6H-silicon carbide (No. 186), biaxially strained by +2.4% in the (0001) plane, cell otherwise fixed; r2SCAN; strain energy per atom: 22.04 meV per atom; mean in-plane stress σ_∥ (positive = tensile): 13.62 GPa
GeSiC2 (R3m), +1% uniaxial strain along [0001], other dimensions held; r2SCAN; strain energy per atom: 1.642 meV per atom; σ (uniaxial, tension positive): 4.616 GPa
skippenite (Bi₂Se₂Te) (No. 166), applied [11̄00]–[112̄0] shear of +3.6%; rVV10; strain energy per atom: 3.362 meV per atom; shear stress component: 0.937 GPa
InSnSb (No. 186), uniaxial strain ∥ [0001]: -2.4%; HSE06; strain energy per atom: 2.240 meV per atom; σ (uniaxial, tension positive): -1.012 GPa
LiSeSbS (No. 6), applied [001]–[010] shear of +4.5%; r2SCAN; strain energy per atom: 1.924 meV per atom; shear stress component: 0.563 GPa
Ba₄Zr₃PbO₁₂ (No. 229), uniaxial strain ∥ [111]: -0.8%; r2SCAN; strain energy per atom: 0.649 meV per atom; σ (uniaxial, tension positive): -1.732 GPa
Al₃GaP₂As₂ (No. 38), +1.6% axial strain along [100] at fixed cross-section; r²SCAN-L; strain energy per atom: 3.337 meV per atom; σ (uniaxial, tension positive): 2.217 GPa
CsCl-type TiCo, biaxially strained by +3% in the (110) plane, cell otherwise fixed; MEAM (force field); strain energy per atom: 27.64 meV per atom; mean in-plane stress σ_∥ (positive = tensile): 10.99 GPa
Si₃GeTe₄I₄ (No. 1), (010) in-plane biaxial strain of -2.25%; r²SCAN+D3(BJ); strain energy per atom: 3.438 meV per atom; mean in-plane stress σ_∥ (positive = tensile): -0.728 GPa
In₄GaP₂Sb₃ (No. 160), (0001) in-plane biaxial strain of -2%; r2SCAN; strain energy per atom: 8.590 meV per atom; mean in-plane stress σ_∥ (positive = tensile): -2.373 GPa
InAl₂NAs₂ (No. 119), (001) in-plane biaxial strain of +3%; r2SCAN; strain energy per atom: 14.80 meV per atom; mean in-plane stress σ_∥ (positive = tensile): 4.112 GPa
CdHg2Zn2Se5 (I-4m2), -2% biaxial strain in the (001) plane; r2SCAN; strain energy per atom: 3.619 meV per atom; mean in-plane stress σ_∥ (positive = tensile): -1.113 GPa
Ga2AlP2As (Cm), +0.8% uniaxial strain along [100]; PBEsol; strain energy per atom: 0.520 meV per atom; σ (uniaxial, tension positive): 0.991 GPa
Cu₃AsS₄ (No. 215), (111) in-plane biaxial strain of +2%; HSE06; strain energy per atom: 6.575 meV per atom; mean in-plane stress σ_∥ (positive = tensile): 2.770 GPa
SnSi₇ (No. 146), (0001) in-plane biaxial strain of +3%; LDA; strain energy per atom: 16.04 meV per atom; mean in-plane stress σ_∥ (positive = tensile): 4.412 GPa
boron sulfide (No. 36), uniaxial strain ∥ [100]: +1%; PBEsol; strain energy per atom: 0.699 meV per atom; σ (uniaxial, tension positive): 1.595 GPa
KGaSnS₄ (No. 82), (001) in-plane biaxial strain of +0.75%; rev-vdW-DF2; strain energy per atom: 0.400 meV per atom; mean in-plane stress σ_∥ (positive = tensile): 0.302 GPa
Li7TaO6 (R3), +1.2% uniaxial strain along [0001]; r2SCAN; strain energy per atom: 0.635 meV per atom; σ (uniaxial, tension positive): 1.855 GPa
Sn4SiGe5 (Imm2), -1% biaxial strain in the (010) plane; HSE06; strain energy per atom: 2.314 meV per atom; mean in-plane stress σ_∥ (positive = tensile): -1.373 GPa
Be6S5O (P31m), +0.8% biaxial strain in the (0001) plane; PBEsol; strain energy per atom: 1.240 meV per atom; mean in-plane stress σ_∥ (positive = tensile): 2.021 GPa
SnSi₃ (No. 44), uniaxial strain ∥ [001]: +1.6%; r2SCAN; strain energy per atom: 2.545 meV per atom; σ (uniaxial, tension positive): 2.182 GPa
YScAlN₃ (No. 156), +1.6% axial strain along [11̄00] at fixed cross-section; r2SCAN; strain energy per atom: 3.114 meV per atom; σ (uniaxial, tension positive): 5.707 GPa
Hg2Cd3S4Se (R3m), +3% biaxial strain in the (0001) plane, other dimensions held; Stillinger-Weber (force field); strain energy per atom: 20.00 meV per atom; mean in-plane stress σ_∥ (positive = tensile): 3.958 GPa
HfPd6Zn (P4/mmm), +0.75% biaxial strain in the (001) plane; SevenNet-0 (machine-learned potential); strain energy per atom: 0.739 meV per atom; mean in-plane stress σ_∥ (positive = tensile): 0.985 GPa